formula & space group & method & remark & heat of formation [eV/atom] \\
\hline
orthorhombic palladium copper germanide (Pd$_{6}$Cu$_{5}$Ge) & No. 65 & BEEF-vdW & doubtful: it includes the strain energy of another functional's geometry & -0.22 \\
Ta3V3Nb & R-3 & r2SCAN & - & 0.04 \\